Computed values

PET-OMat-S (machine-learned potential) run on Ag2GeSTe2 (P3m1) (remark: without LO-TO splitting) finished: ω_max(Γ) = 197 1/cm
BEEF-vdW run on rhombohedral ordered Hg0.4Zn0.6Se0.8Te0.2 (R3m, rhombohedral) (remark: without LO-TO splitting) finished: ω_max(Γ) = 209 1/cm